{"formula": "α-cristobalite SiO2 (101) with silanol number αOH = 4.9 nm⁻² (single silanols)", "case": "N atom (in C4H11N2, which has no bond to the surface; bonded to H and 2 C; donating an H bond to O; N-C 1.32 to 1.45 Å) of reacted N,N'-dimethylacetamidine (turned into C4H11N2 (with H from the slab, with no bond to the surface)), coverage 0.61 × 10¹⁴ cm⁻²", "xc": "PBEsol ΔSCF on r2SCAN+rVV10 geometries", "remark": "not checked against measurements; other products may be lower", "core-level N 1s binding-energy shift (relative to N bonded to H and 2 C in gaseous HMe-amd) [eV]": 1.10}